First-principles data

Within LAK with a full core hole on r²SCAN geometries, an O atom (neighbours Ga at 1.82 Å (which has 4 O), Ga at 1.88 Å (4 O), Zn at 1.99 Å (4 O)) in gallium zinc oxide (amorphous, 5 Ga per 1 Zn) (melt-quench model no. 3, without defects, 1 eV smearing, energy calibration from the experimental ZnO peak position) (remark: not checked against measurements; a learned potential made the glass) is found to have a σ_peak (O K-edge absorption, 1st of 4 peaks) of 1.24 Mb, a σ_peak (O K-edge, 2nd of 4 peaks) of 0.88 Mb, a maximum cross-section of the 3rd of 4 peaks in the O K-edge absorption spectrum of 0.49 Mb and an O K-edge NEXAFS peak height (absolute cross section, 4th of 4 peaks) of 0.40 Mb. Within LAK with a full core hole on r²SCAN geometries, an O atom (neighbours In at 2.12 Å (which has 5 O), In at 2.19 Å (4 O), In at 2.33 Å (5 O), Zn at 2.37 Å (4 O); 2.43 Å from the defect) at an O vacancy (charge +2; the missing O was bonded to 3 In; nearest metals In at 2.3 Å, In at 2.5 Å, In at 2.8 Å, In at 3.2 Å and In at 3.2 Å) in indium zinc oxide (amorphous, 5 In per 1 Zn) (convolved with a 1 eV broadening function, energies calibrated on the observed peak of ZnO) (remark: not checked against measurements; a learned potential made the glass) is found to have a σ_peak (O K-edge absorption, 1st of 3 peaks) of 1.26 Mb, a σ_peak (O K-edge, 2nd of 3 peaks) of 0.37 Mb and a maximum cross-section of the 3rd of 3 peaks in the O K-edge absorption spectrum of 0.41 Mb. Within r²SCAN with half a core hole, an O atom (neighbours In at 2.03 Å (which has 5 O), In at 2.07 Å (6 O), In at 2.10 Å (6 O)) in indium gallium oxide (amorphous, 2 In per 1 Ga) (melt-quench model no. 4, without defects, 1 eV smearing, energy calibration from the experimental ZnO peak position) (remark: not checked against measurements; a learned potential made the glass) is found to have a σ_peak (O K-edge absorption, 1st of 2 peaks) of 1.16 Mb and a σ_peak (O K-edge, 2nd of 2 peaks) of 1.06 Mb. Within LAK with a full core hole on r²SCAN geometries, an O atom (neighbours In at 2.08 Å (which has 5 O), In at 2.09 Å (4 O), In at 2.18 Å (6 O); 2.61 Å from the defect) at an O vacancy (charge 0; the missing O was bonded to 3 In and 1 Zn; nearest metals In at 1.7 Å, Zn at 1.9 Å, In at 2.5 Å, In at 2.6 Å and In at 3.2 Å) in a-In–Ga–Zn–O with cation ratio In:Ga:Zn = 2:1:3 (convolved with a 1 eV broadening function, energies calibrated on the observed peak of ZnO) (remark: not checked against measurements; a learned potential made the glass; includes a lasting rearrangement of the glass) is found to have a σ_peak (O K-edge absorption, 1st of 3 peaks) of 0.78 Mb, a σ_peak (O K-edge, 2nd of 3 peaks) of 0.60 Mb and a maximum cross-section of the 3rd of 3 peaks in the O K-edge absorption spectrum of 0.60 Mb. Within LAK with a full core hole on r²SCAN geometries, an O atom (neighbours Zn at 1.89 Å (which has 4 O), In at 2.01 Å (5 O), In at 2.12 Å (6 O)) in a-In–Ga–Zn–O with cation ratio In:Ga:Zn = 1:4:1 (melt-quench model no. 5, without defects, 1 eV smearing, energy calibration from the experimental ZnO peak position) (remark: not checked against measurements; a learned potential made the glass) is found to have a σ_peak (O K-edge absorption, 1st of 4 peaks) of 0.90 Mb, a σ_peak (O K-edge, 2nd of 4 peaks) of 0.81 Mb, a maximum cross-section of the 3rd of 4 peaks in the O K-edge absorption spectrum of 0.51 Mb and an O K-edge NEXAFS peak height (absolute cross section, 4th of 4 peaks) of 0.41 Mb. An O atom (neighbours Ga at 1.89 Å (which has 4 O), Ga at 1.91 Å (5 O), Ga at 1.98 Å (5 O), Zn at 2.12 Å (4 O); 3.74 Å from the defect) at an O vacancy (charge +2; the missing O was bonded to 2 Ga and 1 Zn; nearest metals Zn at 2.2 Å, Ga at 2.9 Å, Ga at 3.4 Å, Ga at 3.4 Å and Zn at 3.4 Å) in gallium zinc oxide (amorphous, 2 Ga per 1 Zn) (convolved with a 1 eV broadening function, energies calibrated on the observed peak of ZnO) was studied in r²SCAN with a full core hole (remark: not checked against measurements; a learned potential made the glass; includes a lasting rearrangement of the glass), where its σ_peak (O K-edge absorption, 1st of 3 peaks) equals 1.42 Mb, its σ_peak (O K-edge, 2nd of 3 peaks) equals 0.77 Mb and its maximum cross-section of the 3rd of 3 peaks in the O K-edge absorption spectrum equals 0.67 Mb. The mean spectrum of 8 random O atoms in amorphous Ga2O3 (defect-free, quenched sample 8, 1 eV broadening, energy scale calibrated to ZnO's measured peak) was studied in r²SCAN with half a core hole (remark: not checked against measurements; a learned potential made the glass), where its σ_peak (O K-edge absorption, 1st of 2 peaks) equals 1.07 Mb and its σ_peak (O K-edge, 2nd of 2 peaks) equals 0.96 Mb. An O atom (neighbours Ga at 1.82 Å (which has 5 O), Ga at 1.89 Å (4 O), In at 2.09 Å (5 O)) in low-density a-InGaZnO₄ (ρ = 5.24 g/cm³) (quenched structure 7 without defects, reorganized into a lower-energy form, spectrum broadened by 1 eV, energy scale aligned using the measured ZnO peak) was studied in r²SCAN with a full core hole (remark: not checked against measurements; a learned potential made the glass), where its σ_peak (O K-edge absorption, 1st of 2 peaks) equals 0.82 Mb and its σ_peak (O K-edge, 2nd of 2 peaks) equals 1.29 Mb. Within r²SCAN with half a core hole, an O atom (neighbours Zn at 1.87 Å (which has 4 O), Zn at 1.91 Å (4 O), Zn at 1.93 Å (4 O)) in gallium zinc oxide (amorphous, 1 Ga per 5 Zn) (melt-quench model no. 2, without defects, 1 eV smearing, energy calibration from the experimental ZnO peak position) (remark: not checked against measurements; a learned potential made the glass) is found to have a σ_peak (O K-edge absorption, 1st of 3 peaks) of 1.22 Mb, a σ_peak (O K-edge, 2nd of 3 peaks) of 0.57 Mb and a maximum cross-section of the 3rd of 3 peaks in the O K-edge absorption spectrum of 0.45 Mb. An O atom (neighbours Ga at 1.92 Å (which has 4 O), In at 2.05 Å (5 O), In at 2.14 Å (6 O)) in indium gallium oxide (amorphous, 1 In per 2 Ga) (melt-quench model no. 2, without defects, 1 eV smearing, energy calibration from the experimental ZnO peak position) was studied in r²SCAN with a full core hole (remark: not checked against measurements; a learned potential made the glass), where its σ_peak (O K-edge absorption, 1st of 3 peaks) equals 0.85 Mb, its σ_peak (O K-edge, 2nd of 3 peaks) equals 0.82 Mb and its maximum cross-section of the 3rd of 3 peaks in the O K-edge absorption spectrum equals 0.47 Mb. An O atom (neighbours Ga at 1.86 Å (which has 4 O), Ga at 1.87 Å (4 O), Ga at 2.13 Å (5 O)) in indium gallium oxide (amorphous, 1 In per 5 Ga) (melt-quench model no. 3, without defects, 1 eV smearing, energy calibration from the experimental ZnO peak position) was studied in LAK with a full core hole on r²SCAN geometries (remark: not checked against measurements; a learned potential made the glass), where its σ_peak (O K-edge absorption, 1st of 4 peaks) equals 1.10 Mb, its σ_peak (O K-edge, 2nd of 4 peaks) equals 0.81 Mb, its maximum cross-section of the 3rd of 4 peaks in the O K-edge absorption spectrum equals 0.71 Mb and its O K-edge NEXAFS peak height (absolute cross section, 4th of 4 peaks) equals 0.69 Mb. Within r²SCAN with a full core hole, an O atom (neighbours In at 2.07 Å (which has 5 O), In at 2.13 Å (6 O), In at 2.14 Å (6 O), In at 2.30 Å (6 O)) in a-In–Ga–Zn–O with cation ratio In:Ga:Zn = 2:3:1 (melt-quench model no. 4, without defects, 1 eV smearing, energy calibration from the experimental ZnO peak position) (remark: not checked against measurements; a learned potential made the glass) is found to have a σ_peak (O K-edge absorption, 1st of 4 peaks) of 1.36 Mb, a σ_peak (O K-edge, 2nd of 4 peaks) of 0.76 Mb, a maximum cross-section of the 3rd of 4 peaks in the O K-edge absorption spectrum of 0.70 Mb and an O K-edge NEXAFS peak height (absolute cross section, 4th of 4 peaks) of 0.49 Mb.